film of cubic SrTiO3(110) (distorted by relaxation) on rutile-type RuO2(100); r2SCAN+rVV10 (remark: this method missed its lab check); ion-clamped dielectric constant of the film's bulk crystal perpendicular to the film plane 5.65
film of cubic SiC2N4(110) (distorted by relaxation) on HfSe2 monolayer; r2SCAN+rVV10 (remark: this method missed its lab check); ion-clamped dielectric constant of the film's bulk crystal perpendicular to the film plane 2.49